DFT results

| formula | space group | method | result |
|---|---|---|---|
| Tl2InTaS5 | Cc | r²SCAN | average volume per atom 26.2 Å³/atom |
| V2Fe3OsBeSi | Pmm2 | a learned potential, on a structure that the potential relaxed and DFT didn't | equilibrium volume V0 from ML force field relaxation only (no DFT relaxation) 11.21 Å³/atom; formation energy from a machine-learning potential on its own relaxed structure without DFT relaxation -0.307 eV atom⁻¹; ΔE_MLIP vs. competing phases (MLIP-relaxed, not DFT-relaxed) 35 meV atom⁻¹ |
| Tl5Si2 | Imma | r²SCAN | E_form 0.04 eV atom⁻¹ |
| Cu2CdMn(AsO4)2 | C2/m | r²SCAN+U | K0 122 GPa |
| TiSn3O5 | P2_1/c | r²SCAN+rVV10 | total magnetic moment per atom 0.00 μB/atom |
| Cu2Mn(PO4)2 | P1 | r²SCAN+U | average volume per atom 11.1 Å³/atom |
| LiGa6As9 (3 3 1) surface | F-43m | r²SCAN | specific surface energy 0.55 J m-2 |
| MnCoSi2 (1 0 -1) surface | P2_1 | r²SCAN | vacuum work function 4.77 eV |